DFT results

At the DFT-r2SCAN level, a neutral Ge vacancy (site 1 of 2) in HfTiGe2O8 [Cm] (36-atom cell) shows a total spin moment per cell of 4 μ_B and a max. atomic spin moment m$_s$ of 1.312 μ_B. According to DFT-PBEsol, Ge on the Fe site (Ge$_\text{Fe}$) in FeLa$_2$LiO$_6$ [R-3] (1-in-4 replacement) (remark: not the ground state) has a total spin moment per cell of 10 μ_B and a max. atomic spin moment m$_s$ of 2.218 μ_B. At the DFT-HSE06 level, the neutral Al self-interstitial (Al$_\text{i}$) in AlAsCaO [P6$_3$mc] (32-site supercell) (remark: doubtful) shows a total spin moment per cell of 0.500 μ_B and a max. atomic spin moment m$_s$ of 0.019 μ_B. At the SCAN+rVV10 level, Te substituting for Cl in K2MgCl2I2 [I4/mmm] (1 in 10) shows a total spin moment per cell of 0.999 μ_B and a max. atomic spin moment m$_s$ of 0.408 μ_B. At the DFT-PBEsol level, Mn on the Fe site (Mn$_\text{Fe}$) in CaFeO$_5$Sb [C2/c] (1-in-4 replacement) shows a total spin moment per cell of 1 μ_B and a max. atomic spin moment m$_s$ of 3.631 μ_B. At the optPBE-vdW level, a neutral missing Cu atom (v$_\text{Cu}$) in CuF$_5$Rb$_2$ [P4/mmm] (32-site supercell) (remark: doubtful: the moment doesn't fit the electron count, so bands are partly filled on this k-mesh) shows a total spin moment per cell of 1.42 μ_B and a max. atomic spin moment m$_s$ of 0.921 μ_B. According to DFT-r2SCAN, Cr on the Nb site (Cr$_\text{Nb}$) in Al$_2$CNb$_3$ [P4$_1$32] (8.33% Cr doping) (remark: doubtful: the moment doesn't fit the electron count, so bands are partly filled on this k-mesh) has a total spin moment per cell of 1.849 μ_B and a max. atomic spin moment m$_s$ of 2.257 μ_B. According to r2SCAN+rVV10, Al on the Pb site (Al$_\text{Pb}$) (site 1 of 2) in MgPb$_2$SnTe$_4$ [P2/m] (1-in-8 replacement) (remark: doubtful) has a total spin moment per cell of 0.333 μ_B and a max. atomic spin moment m$_s$ of 0.090 μ_B. According to DFT-r2SCAN, Mg substituting for Sn in Ca2SnO4 [Pbam] (1 in 4) has a total spin moment per cell of 2 μ_B and a max. atomic spin moment m$_s$ of 0.437 μ_B. At the r2SCAN+rVV10 level, Pb on the Al site (Pb$_\text{Al}$) in Al$_2$InN$_4$Sc [C2/m] (1-in-8 replacement) shows a total spin moment per cell of 0.998 μ_B and a max. atomic spin moment m$_s$ of 0.189 μ_B. According to DFT-r2SCAN, a neutral Se antisite on the Na site (Se$_\text{Na}$) in BaNa$_2$Se$_4$Si [I-42m] (32-site supercell) has a total spin moment per cell of 1 μ_B and a max. atomic spin moment m$_s$ of 0.521 μ_B. According to DFT-r2SCAN, a neutral Mn antisite on the Ag site (Mn$_\text{Ag}$) in AgBr$_3$Mn [C2/m] (30-site supercell) has a total spin moment per cell of 34 μ_B and a max. atomic spin moment m$_s$ of 4.494 μ_B. At the DFT-r2SCAN level, a neutral Cs vacancy (next to 1 H) in Cs4TeHI [I4mm] (35-atom cell) shows a total spin moment per cell of 1 μ_B and a max. atomic spin moment m$_s$ of 0.214 μ_B. According to DFT (LDA), Se on the vanadium site (Se$_\text{V}$) (4-fold site) in beta-O$_5$V$_2$ [P2$_1$/m] (1-in-8 replacement) has a total spin moment per cell of 0.990 μ_B and a max. atomic spin moment m$_s$ of 0.093 μ_B. At the r2SCAN+D3(BJ) level, Pt substituting for Al in rhombohedral BiAlO3 [R3c] (1 in 8) shows a total spin moment per cell of 1 μ_B and a max. atomic spin moment m$_s$ of 0.610 μ_B. At the r2SCAN+rVV10 level, a neutral Ni antisite on the As site (Ni$_\text{As}$) in As$_2$NiRb$_2$ [Cmcm] (30-site supercell) shows a total spin moment per cell of 1 μ_B and a max. atomic spin moment m$_s$ of 0.702 μ_B. According to mTASK, Ge substituting for In (site 1 of 2) in CsInBr3 [R-3] (1 in 6) (remark: doubtful: the moment doesn't fit the electron count, so bands are partly filled on this k-mesh) has a total spin moment per cell of 0.556 μ_B and a max. atomic spin moment m$_s$ of 0.066 μ_B. According to PBEsol+SOC, Mn on the Mg site (Mn$_\text{Mg}$) in Mg$_3$N$_2$ [Ia-3] (1-in-24 replacement) has a total spin moment per cell of 5 μ_B, a max. atomic spin moment m$_s$ of 4.018 μ_B and a maximum on-site orbital magnetic moment (absolute value) of 0.001 μ_B. At the r2SCAN+rVV10 level, Pb on the Ni site (Pb$_\text{Ni}$) in wolframite-type MoNiO$_4$ (1-in-4 replacement) (remark: not the ground state) shows a total spin moment per cell of 6 μ_B and a max. atomic spin moment m$_s$ of 1.683 μ_B. At the DFT-PBEsol level, Eu substituting for K in KNbO3 [P4mm] (16.7% Eu) (remark: doubtful) shows a total spin moment per cell of 6.822 μ_B and a max. atomic spin moment m$_s$ of 6.637 μ_B. At the DFT-PBEsol level, a neutral missing K atom (v$_\text{K}$) in HK$_3$Te [Pm-3m] (40-site supercell) (remark: doubtful) shows a total spin moment per cell of 0.057 μ_B and a max. atomic spin moment m$_s$ of 0.007 μ_B. At the DFT-r2SCAN level, Cd substituting for Ag in AgNCO [R-3] (8.33% Cd) shows a total spin moment per cell of 1 μ_B and a max. atomic spin moment m$_s$ of 0.177 μ_B. At the DFT (LDA) level, the neutral Cl self-interstitial (Cl$_\text{i}$) in Cl$_3$MnNa [R-3] (30-site supercell) shows a total spin moment per cell of 29 μ_B and a max. atomic spin moment m$_s$ of 4.300 μ_B. At the DFT (LDA) level, C on the O site (C$_\text{O}$) (site 2 of 8) in triclinic BiO$_4$Ta (6.25% C doping) shows a total spin moment per cell of 1.999 μ_B and a max. atomic spin moment m$_s$ of 0.666 μ_B.